First-principles data

Calculations on Hf3GeO8 (space group No. 121) with r2SCAN, with faces that a learned potential relaxed and DFT didn't yield a nanoparticle formation energy ΔE_f at a size of 5 nm, using slab models relaxed only with a machine-learned interatomic potential of -3.147 eV per atom. With the study of a defect (r2SCAN, against HSE06's band edges), we obtain for the silver interstitial in Hf3ZrO8 (space group No. 2) a defect formation enthalpy at mid-gap E_F under the growth conditions most favourable to the defect of 4.31 eV and an interstitial formation energy at mid-gap (elemental reference) of 4.31 eV. With r2SCAN, we obtain for CaY2O (space group No. 166) a formation enthalpy of -1.43 eV per atom. With r2SCAN+rVV10, we obtain for the In3Se4(0001) surface (space group No. 166) a vacuum work function of 5.17 eV. Calculations on the carbon interstitial in In4As3P (space group No. 25) with r2SCAN+rVV10 yield a volume occupied by a single inserted C atom of 17.8 Å³ and a change in total cell magnetisation on addition of one carbon atom of 1.96 Bohr magnetons. Calculations on In4AsP3 (space group No. 215) with r2SCAN yield a compression modulus of 66 GPa. With r2SCAN+rVV10, we obtain for Mo3N2 (space group Immm) a compression modulus of 348 GPa. Calculations on LiAgInF5 (space group C2/c) with r2SCAN+rVV10 yield a theoretical band-gap energy of 2.45 eV. Calculations on the (031) surface of U2Ru5In (space group Pbam) with r2SCAN yield a surface formation energy of 1.62 J m⁻². With HSE06, we obtain for Ruddlesden–Popper Sr3Ti2O7 (space group I4/mmm) (carriers: electrons) an effective mass m* of electrons along the axis of smallest mass from the HSE06 hybrid functional of 0.42 mₑ, an assured HSE06 electron DOS effective mass of 1.41 mₑ, an electron complexity factor (HSE06) of 3.4, an assured electron complexity factor (HSE06) of 3.4, a minimum same-k energy spacing from the lowest conduction band to the next near the conduction band minimum in HSE06 of 0.07 eV and a minimum vertical separation between the two lowest conduction bands near the CBM (HSE06, up to 5 eV) of 0.07 eV. Calculations on Sc2Au (space group No. 62) with r2SCAN yield a formation enthalpy of -0.71 eV per atom. With r2SCAN, against HSE06's band edges, we obtain for a nitrogen dopant on an oxygen site in TlYW2O8 (space group No. 15) a deepest defect transition level, from the nearer of the VBM and CBM of 1.27 eV and a dopant acceptor level above the VBM of 1.27 eV. Calculations on the HfMnFe4(211) surface (space group No. 216) with r2SCAN yield a surface formation energy of 2.40 J m⁻². Calculations on KAgSn3 (space group No. 107) with r2SCAN+rVV10 yield a proportion of the equilibrium crystal habit covered by {001} faces of 5.5 %. With DD-r2SCANH, we obtain for glaserite-type K3ScV2O8 a difference between the lowest direct and fundamental band gaps (E_dir − E_g) in DD-r2SCANH of 0.08 eV. Calculations on the (10-11) surface of BaF2 (space group P63/mmc) with r2SCAN (remark: perhaps lowered by a distortion) yield a surface formation energy of 0.41 J m⁻². When BaF2 (Fm-3m) is measured, the surface energy is 0.28 J/m² (experimental).